DFT results

rSCAN gives HfWO5 [Pm] a directionally averaged hole effective mass (harmonic mean) of 2.199 mₑ.
rev-vdW-DF2 predicts that a sheet of BN [P-6m2] (5 layers) has a directionally averaged hole effective mass (harmonic mean) of 2.107 mₑ.
r²SCAN predicts that a sheet of PtPdSe2Te2 has a directionally averaged hole effective mass (harmonic mean) of 0.747 mₑ.
GGA-PBEsol predicts that ScAuGe [F-43m] has a directionally averaged hole effective mass (harmonic mean) of 0.242 mₑ, a Hill-averaged shear modulus GH of 44.80 GPa, a VRH Young's modulus of 118.2 GPa, an elastic stiffness coefficient c11 of 146.7 GPa, an elastic stiffness coefficient c12 of 89.93 GPa and an elastic stiffness coefficient c44 of 60.84 GPa.
GGA-PBEsol predicts that KBi4O6I [P6/mmm] (remark: doubtful) has a directionally averaged hole effective mass (harmonic mean) of 1.572 mₑ.
LDA gives Y4ScInN6 [Cm] a directionally averaged hole effective mass (harmonic mean) of 0.559 mₑ.
GGA-PBEsol predicts that AlInGa2Zn2O8 [Pm] (remark: doubtful) has a directionally averaged hole effective mass (harmonic mean) of 1.140 mₑ.
PBEsol+D3(BJ) gives an ultrathin sheet of SiSSe [P3m1] (2-layer stack) a directionally averaged hole effective mass (harmonic mean) of 0.384 mₑ.
GLLB-SC gives SnGeSeTe [R3m] a directionally averaged hole effective mass (harmonic mean) of 0.101 mₑ.
LDA gives MgZnSiO4 [I212121] (remark: doubtful) a directionally averaged hole effective mass (harmonic mean) of 3.040 mₑ.
AM05 predicts that Ti2N2S [Cmc21] has a directionally averaged hole effective mass (harmonic mean) of 1.399 mₑ.
r²SCAN predicts that SnSi3CGe3 [Cm] has a directionally averaged hole effective mass (harmonic mean) of 0.194 mₑ.
revPBE+D3(BJ) predicts that 6R-lead diiodide [R-3m] has a directionally averaged hole effective mass (harmonic mean) of 0.658 mₑ.
r²SCAN gives SnSiGeN4 [Pm] (remark: doubtful: two programs disagree under PBEsol) a directionally averaged hole effective mass (harmonic mean) of 6.047 mₑ.
GGA-PBE gives Li5Cl3Br2 [R-3m] a directionally averaged hole effective mass (harmonic mean) of 0.836 mₑ.
optB88-vdW gives Ga2TeSe [P3m1] (remark: doubtful: the gap is so narrow that the bands may be inverted) a directionally averaged hole effective mass (harmonic mean) of 0.164 mₑ.
GGA-PBEsol gives Li4Cd2SnGeS8 [Pm] a directionally averaged hole effective mass (harmonic mean) of 0.753 mₑ, a Hill-averaged shear modulus GH of 15.45 GPa, a VRH Young's modulus of 41.08 GPa, an ω_max(Γ) of the simulation cell of 406.0 1/cm, a mixing energy relative to Li2CdSnS4 and Li2CdGeS4 in the Pmn21 structure of 1.930 meV per atom and a Poisson's ratio from the Hill-averaged bulk and shear moduli of 0.329.
LDA predicts that Ge2SSe [P2_1/m] has a directionally averaged hole effective mass (harmonic mean) of 0.352 mₑ.
rev-vdW-DF2 predicts that an ultrathin sheet of SnGe3Se4 [P2_1/m] (1-layer) has a directionally averaged hole effective mass (harmonic mean) of 0.201 mₑ.
LDA predicts that Zr2SnGeSi2N8 [Pm] (remark: doubtful) has a directionally averaged hole effective mass (harmonic mean) of 1.622 mₑ.
r²SCAN+rVV10 predicts that GeBiSbTe4 [R3m] (remark: doubtful: the gap is so narrow that the bands may be inverted) has a directionally averaged hole effective mass (harmonic mean) of 0.340 mₑ.
revTPSS gives Pb6Te2SSe3 [Cm] (remark: doubtful: the gap is so narrow that the bands may be inverted) a directionally averaged hole effective mass (harmonic mean) of 0.406 mₑ.
GGA-PBE predicts that Zn2GaAl3O8 [R-3m] (remark: doubtful) has a directionally averaged hole effective mass (harmonic mean) of 0.828 mₑ.
GGA-PBE gives HfSnSi2O8 [Immm] a directionally averaged hole effective mass (harmonic mean) of 1.599 mₑ.